Computed values

Task: estimate the r2SCAN+U result for Li₄Ni₃Ti₃O₇(TeO₆)(TeO₃) (Cm, #8).
Answer: computed smallest direct gap 2.05 eV